Ti2Co4GeAl (P4/mmm, tetragonal) was studied in PBEsol+DMFT, where its largest lasting moment of a d shell in the paramagnet equals 0.351 μB, its largest instantaneous moment of a d shell equals 1.596 μB and its mass enhancement of the quasiparticles equals 1.609.

SrRuS3 (Pnma, orthorhombic) was studied in PBEsol+DMFT, where its largest lasting moment of a d shell in the paramagnet equals 0.486 μB, its largest instantaneous moment of a d shell equals 1.574 μB and its mass enhancement of the quasiparticles equals 1.296.

Within PBEsol+DMFT, Ti2GaN (P63/mmc, hexagonal) ([1-100] axis strained uniaxially by +0.8%) is found to have a largest lasting moment of a d shell in the paramagnet of 0.105 μB, a largest instantaneous moment of a d shell of 1.549 μB and a mass enhancement of the quasiparticles of 1.176.

Within PBEsol+DMFT, Fe2Co3PtNi2 (Pmm2) is found to have a largest lasting moment of a d shell in the paramagnet of 2.444 μB and a largest instantaneous moment of a d shell of 2.717 μB.

Within PBEsol+DMFT, Ta3Mn8Cd (P3m1, trigonal) is found to have a largest lasting moment of a d shell in the paramagnet of 0.721 μB, a largest instantaneous moment of a d shell of 2.112 μB and a mass enhancement of the quasiparticles of 1.576.

CoPd3Ni (Cm, monoclinic) (in the Pd3RhNi lattice) was studied in PBEsol+DMFT, where its largest lasting moment of a d shell in the paramagnet equals 1.901 μB and its largest instantaneous moment of a d shell equals 1.999 μB.

TaRu4Ge3 (I4/mmm) was studied in PBEsol+DMFT, where its largest lasting moment of a d shell in the paramagnet equals 0.122 μB, its largest instantaneous moment of a d shell equals 1.464 μB and its mass enhancement of the quasiparticles equals 1.167.

VO2 (I41/amd) was studied in PBEsol+DMFT, where its largest lasting moment of a d shell in the paramagnet equals 0.798 μB, its largest instantaneous moment of a d shell equals 1.579 μB and its mass enhancement of the quasiparticles equals 2.358.

Hf2Ru (I4/mmm) was studied in PBEsol+DMFT, where its largest lasting moment of a d shell in the paramagnet equals 0.086 μB, its largest instantaneous moment of a d shell equals 1.458 μB and its mass enhancement of the quasiparticles equals 1.041.

Within PBEsol+DMFT, Nb2PtPd3 (Pmm2, orthorhombic) is found to have a largest lasting moment of a d shell in the paramagnet of 0.112 μB, a largest instantaneous moment of a d shell of 1.760 μB and a mass enhancement of the quasiparticles of 1.096.

Within PBEsol+DMFT, 2H-NbS2 (P63/mmc) is found to have a largest lasting moment of a d shell in the paramagnet of 0.249 μB, a largest instantaneous moment of a d shell of 1.690 μB and a mass enhancement of the quasiparticles of 1.168.

MnPd3Ni4 (I4/mmm) was studied in PBEsol+DMFT, where its largest lasting moment of a d shell in the paramagnet equals 3.807 μB and its largest instantaneous moment of a d shell equals 3.920 μB.

VAl2Fe (I4/mmm, tetragonal) was studied in PBEsol+DMFT, where its largest lasting moment of a d shell in the paramagnet equals 1.263 μB, its largest instantaneous moment of a d shell equals 2.183 μB and its mass enhancement of the quasiparticles equals 2.617.

Within PBEsol+DMFT, TiMnCo4 (F-43m, cubic) ((001) plane strained biaxially by +3%) is found to have a largest lasting moment of a d shell in the paramagnet of 3.610 μB and a largest instantaneous moment of a d shell of 3.755 μB.

PdTeI2 (P21/m, monoclinic) (+1.5% shear deformation between [100] and [010]) was studied in PBEsol+DMFT, where its largest lasting moment of a d shell in the paramagnet equals 0.021 μB, its largest instantaneous moment of a d shell equals 0.713 μB and its mass enhancement of the quasiparticles equals 1.011.

Within PBEsol+DMFT, NaLiMnS2 (Cm, monoclinic) is found to have a largest lasting moment of a d shell in the paramagnet of 4.753 μB and a largest instantaneous moment of a d shell of 4.779 μB.

MnAl (P4/mmm) (-1.5% uniaxial strain along [110]) was studied in PBEsol+DMFT, where its largest lasting moment of a d shell in the paramagnet equals 2.256 μB and its largest instantaneous moment of a d shell equals 2.754 μB.

Within PBEsol+DMFT, Fe3Ir (P63/mmc, hexagonal) (biaxially strained by +3% in the (0001) plane, cell otherwise fixed) is found to have a largest lasting moment of a d shell in the paramagnet of 0.630 μB, a largest instantaneous moment of a d shell of 1.992 μB and a mass enhancement of the quasiparticles of 1.749.

Within PBEsol+DMFT, Mn2CoGe (P4/mmm, tetragonal) (biaxially strained by +3% in the (001) plane, cell otherwise fixed) is found to have a largest lasting moment of a d shell in the paramagnet of 2.699 μB and a largest instantaneous moment of a d shell of 3.083 μB.

Ti4CoCu8Al3 (P4/mmm) was studied in PBEsol+DMFT, where its largest lasting moment of a d shell in the paramagnet equals 0.924 μB, its largest instantaneous moment of a d shell equals 1.702 μB and its mass enhancement of the quasiparticles equals 1.632.

TaFe2S4 (Cm) (on the lattice of VFe2S4) was studied in PBEsol+DMFT (remark: doubtful: the result may owe much to the strain of another method's geometry), where its largest lasting moment of a d shell in the paramagnet equals 0.439 μB, its largest instantaneous moment of a d shell equals 1.659 μB and its mass enhancement of the quasiparticles equals 1.424.

Within PBEsol+DMFT, Mn2FeZnC (P4/mmm, tetragonal) is found to have a largest lasting moment of a d shell in the paramagnet of 1.937 μB and a largest instantaneous moment of a d shell of 2.607 μB.

Mg3NbAu4 (P4/mmm, tetragonal) was studied in PBEsol+DMFT, where its largest lasting moment of a d shell in the paramagnet equals 0.199 μB, its largest instantaneous moment of a d shell equals 1.804 μB and its mass enhancement of the quasiparticles equals 1.091.

Cr4MoN3 (P63/mmc, hexagonal) was studied in PBEsol+DMFT (remark: not the ground state), where its largest lasting moment of a d shell in the paramagnet equals 2.678 μB and its largest instantaneous moment of a d shell equals 2.963 μB.

Within PBEsol+DMFT, SrCaFe2O4 (I4/mmm, tetragonal) is found to have a largest lasting moment of a d shell in the paramagnet of 3.783 μB and a largest instantaneous moment of a d shell of 3.830 μB.

CdLa2MnO6 (R3, rhombohedral) (R3-type order, 71% pairs of dissimilar atoms) was studied in PBEsol+DMFT, where its largest lasting moment of a d shell in the paramagnet equals 2.968 μB and its largest instantaneous moment of a d shell equals 3.168 μB.

Within PBEsol+DMFT, VAgCd2 (P4/mmm) is found to have a largest lasting moment of a d shell in the paramagnet of 3.765 μB and a largest instantaneous moment of a d shell of 3.906 μB.

YCuCoGe2 (I-4m2, tetragonal) was studied in PBEsol+DMFT, where its largest lasting moment of a d shell in the paramagnet equals 0.556 μB, its largest instantaneous moment of a d shell equals 1.448 μB and its mass enhancement of the quasiparticles equals 1.753.

Mg3MoN4 (Pmn21) (+1.5% biaxial strain in the (010) plane, other dimensions held) was studied in PBEsol+DMFT, where its largest lasting moment of a d shell in the paramagnet equals 0.013 μB and its largest instantaneous moment of a d shell equals 1.653 μB.

Within PBEsol+DMFT, Lu2NiO4 (Fmmm, orthorhombic) is found to have a largest lasting moment of a d shell in the paramagnet of 1.794 μB and a largest instantaneous moment of a d shell of 1.858 μB.

In3Ag2Co2Sb3 (P3m1, trigonal) ([1-100] axis strained uniaxially by -3.6%) was studied in PBEsol+DMFT, where its largest lasting moment of a d shell in the paramagnet equals 0.181 μB, its largest instantaneous moment of a d shell equals 1.366 μB and its mass enhancement of the quasiparticles equals 1.231.

Within PBEsol+DMFT, CdBeTiSe4 (I-4) is found to have a largest lasting moment of a d shell in the paramagnet of 0.000 μB and a largest instantaneous moment of a d shell of 1.475 μB.